formula & system & method & remark & result \\
\hline
transition state of the gas-phase abstraction Ni(dmap)2 + CH3 → Ni(CH3N(CH3)CHCH(CH3)O)(dmap) + CH4 & doublet path; dmap: 1-dimethylamino-2-propoxide & ωB97X-D3(BJ) & - & magnitude of the imaginary frequency 1764 cm-1; total Hirshfeld charge on the first reactant's atoms 0.04 e; net spin population on the first reactant's atoms 0.50 \\
TS for W-O bond rupture in WO2(OH)-OWO2OH (cluster model of WO3) by aqueous OH⁻ & 4 further explicit waters, etchant at 1 mol/L, hydrolysis; at this point: W-O breaks & B3LYP-D4/C-PCM & - & magnitude of the imaginary frequency 39 cm-1 \\
transition state of the gas-phase reaction Mo(N(CH3)2)4 + Si(NH2)4 → Mo(NHSi(NH2)3)(N(CH3)2)3 + HN(CH3)2 & singlet path; second reactant: a molecular model of an amino group; surface modeled: silicon nitride & ωB97X-D3(BJ) & another of the model's groups binds in the highest saddle, which may lie too low & magnitude of the imaginary frequency 1081 cm-1; Mo-N distance (additional bond between the two reactants) 2.38 Å; Mo-N Mayer bond order (additional bond between the two reactants) 0.34; total Hirshfeld charge on the first reactant's atoms -0.04 e \\
first-order saddle point along the gas-phase abstraction path from Ta(CH3O)5 + CH3 to Ta(CH3O)4(HCHO) + CH4 & doublet pathway & ωB97X-D3(BJ) & - & magnitude of the imaginary frequency 1730 cm-1; total Hirshfeld charge on the first reactant's atoms 0.03 e; net spin population on the first reactant's atoms 0.47 \\
the transition state of the gas-phase protolysis TiBr3I + HI → TiBr2I2 + HBr & singlet path & ωB97X-D3(BJ) & - & magnitude of the imaginary frequency 558 cm-1; total Hirshfeld charge on the first reactant's atoms -0.07 e \\
the transition state of the gas-phase protolysis RuCl3F + HF → RuCl2F2 + HCl & singlet path & ωB97X-D3(BJ) & spin-contaminated & magnitude of the imaginary frequency 710 cm-1; total Hirshfeld charge on the first reactant's atoms 0.07 e; magnitude of the net spin population on the first reactant's atoms 0.02 \\
transition state of the gas-phase reaction Ru(C2H5)Cp(CO)2 + C6H5OH → Ru(OC6H5)Cp(CO)2 + C2H6 & singlet path, step 2 of 2; second reactant: a molecular model of a phenolic hydroxyl; surface modeled: an oxidised carbon mask, or a resist & ωB97X-D3(BJ) & - & magnitude of the imaginary frequency 60 cm-1; C-O distance (additional bond between the two reactants) 1.43 Å; C-O Mayer bond order (additional bond between the two reactants) 0.69; total Hirshfeld charge on the first reactant's atoms 0.02 e \\
first-order saddle point along the gas-phase abstraction path from SiCl(CH3)3 + GeH3 to Si(CH3)3 + GeH3Cl & doublet pathway & ωB97X-D3(BJ) & - & magnitude of the imaginary frequency 91 cm-1; Si-Ge distance (additional bond between the two reactants) 2.59 Å; Si-Ge Mayer bond order (additional bond between the two reactants) 0.58; total Hirshfeld charge on the first reactant's atoms -0.06 e; net spin population on the first reactant's atoms 0.64 \\
the third transition state in the aqueous cleavage of the Zr-O bond of Zr(OH)3-OSi(OH)3 (a cluster model of a silicate of Zr) by H3PO4 & 3 further explicit waters, etchant at 1 mol/L, a path on which the metal first binds the new group; at this point: Zr-O breaks & B3LYP-D4/C-PCM & - & magnitude of the imaginary frequency 73 cm-1 \\
transition state for gas-phase oxidative addition of HF to Rh(CH2CHCH2)(CO) to give RhH(CH2CHCH2)F(CO) & reaction path with spin multiplicity 1 & ωB97X-D3(BJ) & - & magnitude of the imaginary frequency 988 cm-1; total Hirshfeld charge on the first reactant's atoms 0.28 e \\
transition state of the gas-phase oxidative addition Rh(Me-amd)(CO)2 + SiH2Cl2 → RhH(Me-amd)(SiHCl2)(CO)2 & singlet path; Me-amd: N,N'-dimethylacetamidinate & ωB97X-D3(BJ) & - & magnitude of the imaginary frequency 136 cm-1; total Hirshfeld charge on the first reactant's atoms 0.14 e \\
the transition state of the gas-phase oxidative addition Ir(Me-amd)(CO)2 + CH4 → IrH(Me-amd)(CH3)(CO)2 & singlet path; Me-amd: N,N'-dimethylacetamidinate & ωB97X-D3(BJ) & - & magnitude of the imaginary frequency 962 cm-1; total Hirshfeld charge on the first reactant's atoms -0.01 e \\